crystal  symmetry  case  theory  remark  formation energy for E_F in the middle of the band gap [eV]
SnGeTe₂  No. 160  F_Te center, lattice site 3a (0 0 0.78), growth environment most favourable for its incorporation  r2SCAN+rVV10 with HSE06 band edges  further charges may be stable  1.19
Rb3Tl2I5 (rubidium thallium iodide)  C2/m  potassium on the rubidium site, site 2a at 0 0 0, in the growth that favours it most  r2SCAN+rVV10 with HSE06 band edges  -  -0.01
silver scandium selenide AgScSe₂  No. 164  Mg_Sc center, growth conditions most conducive to defect formation  r2SCAN with HSE06 band edges  -  -0.02
Sc₂Se₃ (scandium sesquiselenide)  No. 12  Dy_Sc center, Wyckoff position 2d (0, 0.5, 0.5), growth conditions most favorable for the defect  r2SCAN with HSE06 band edges  -  0.06
bismuth indium oxide Bi₃InO₆  No. 148  Cl_O center, Wyckoff position 18f (0.06, 0.2, 0.39), at the chemical potential limit most favorable to the defect  r2SCAN with HSE06 band edges  further charges may be stable  1.46
β-gallium sesquioxide  -  Fe_Ga center, Wyckoff position 4i (0.34, 0, 0.19), at the chemical potential limit that most favours the defect  r2SCAN with HSE06 band edges  -  0.33
KSi₂P₃  No. 15  Pᵢ center, growth conditions most conducive to defect formation  r2SCAN with HSE06 band edges  -  1.41
Ca₂ScSbO₆  No. 14  Ca_Sc center, growth conditions most conducive to defect formation  r2SCAN with HSE06 band edges  -  -0.22
hexagonal dilithium peroxide  No. 194  Hᵢ center, Δμ from equilibrium with the host's decomposition products  r2SCAN with HSE06 band edges  -  0.57
TlHCO₂ (thallous formate)  No. 52  Cuᵢ center, growth conditions most conducive to defect formation  r2SCAN with HSE06 band edges  further charges may be stable  1.52
BaCaMgAsP  No. 36  O_P center, growth conditions most conducive to defect formation  r2SCAN+rVV10 with HSE06 band edges  -  1.69
anhydrite (CaSO4)  Cmcm  La on Ca's site, in the growth that favours it most  r2SCAN with HSE06 band edges  -  0.80
BaZn₂(AsO₄)₂  No. 14  As_Zn center, site 4e, (x, y, z) = (0.43, 0.08, 0.72), μ limit with the lowest defect E_form  r2SCAN with HSE06 band edges  further charges may be stable  1.05
rubidium actinium bismuth sulfide Rb₃Ac₂BiS₆  No. 12  Ho_Bi center, growth conditions most conducive to defect formation  r2SCAN+rVV10 with HSE06 band edges  -  0.25
MgZnSeS  No. 160  Mg_Zn center, growth conditions most conducive to defect formation  r2SCAN with HSE06 band edges  -  0.03
Ca₂SiS₄ (calcium thiosilicate)  No. 62  La_Ca center, Wyckoff position 4c at (0.23, 0.25, 0.48), growth conditions giving the defect its lowest formation energy  r2SCAN with HSE06 band edges  further charges may be stable  0.36
BS2  P21/c  N on S's site, site 4e at 0.24 0.03 0.27, in the growth that favours it most  r2SCAN+rVV10 with HSE06 band edges  -  2.19
pyrite-type magnesium ditelluride  -  Se_Te center, growth conditions most conducive to defect formation  r2SCAN+rVV10 with HSE06 band edges  -  0.47
strontium calcium telluride SrCa₂Te₃  No. 71  Li_Sr center, growth conditions most conducive to defect formation  r2SCAN+rVV10 with HSE06 band edges  further charges may be stable  0.02
magnesium zinc selenide Mg₄ZnSe₅  No. 160  V_Mg center, lattice site 3a (0 0 0.4), growth environment most favourable for its incorporation  r2SCAN+rVV10 with HSE06 band edges  -  1.67
WS₂ (tungsten(IV) sulfide)  No. 187  Fe_W center, Wyckoff position 2h (1/3, 2/3, 0.32), at the chemical potential limit that most favours the defect  r2SCAN+rVV10 with HSE06 band edges  further charges may be stable  2.15
gallium aluminum oxide Ga₃AlO₆  No. 148  Al_Ga center, Wyckoff position 6c at (0, 0, 0.07), growth conditions giving the defect its lowest formation energy  r2SCAN with HSE06 band edges  Its formation energy is below zero at every Fermi level, so either the crystal takes up this defect in bulk, or a competing phase that would limit it isn't listed  -0.16
CaSc₂O₄ (calcium scandium oxide)  No. 63  V_O center, Wyckoff position 4c at (0, 0.45, 0.25), growth conditions giving the defect its lowest formation energy  r2SCAN with HSE06 band edges  further charges may be stable  -1.93
SrS2  I4/mcm  Sr vacancy, in the growth that favours it most  r2SCAN with HSE06 band edges  further charges may be stable  -0.33